Simulation summary

RuSiO5 [P1] by r2SCAN+rVV10 -> maximum local moment m_max 0.24 Bohr magnetons, saturation magnetic polarisation Js 0.02 T, spin polarization ratio at the Fermi energy (absolute value) 17 %
Ni11Ir [P-3m1] by DFT-r2SCAN -> maximum local moment m_max 0.85 Bohr magnetons, saturation magnetic polarisation Js 0.81 T, spin polarization ratio at the Fermi energy (absolute value) 74 %, min(E_non-FM) − EFM 40 meV per magnetic atom
Mn2MoC [C2/c] by DFT-r2SCAN -> maximum local moment m_max 2.76 Bohr magnetons, saturation magnetic polarisation Js 0.00 T, spin polarization ratio at the Fermi energy (absolute value) 0.00 %, min(E_non-FM) − EFM -81.9 meV per magnetic atom
CuFe2Zr [R3m] by DFT-r2SCAN -> maximum local moment m_max 3.15 Bohr magnetons, saturation magnetic polarisation Js 0.80 T, spin polarization ratio at the Fermi energy (absolute value) 10 %, min(E_non-FM) − EFM 25 meV per magnetic atom